GGA-PBE predicts that Pb2HfTiO6 [I4mm] (remark: doubtful: the cell and its end members may not have kept one structure) has an energy of mixing from PbTiO3 and PbHfO3 in the P4mm structure of 17.31 meV/atom.